Computed values

## zinc-blende GaAs in F-43m, Ti interstitial (Ti_i), charge +2, spin 1, about C3v symmetry, nucleus: As with 4 Ga at 2.49 to 2.56 Å and 1 Ti at 2.80 Å, 2.8 Å from the atom with the most spin, mean of 3 alike
DD-PBE0 on HSE06 geometries results
remark: the isotropic part lacks core polarization
isotropic part of the ⁷⁵As hyperfine interaction: -7.56 MHz
⁷⁵As anisotropic HFCC (A∥ − A_iso)/2: 3.89 MHz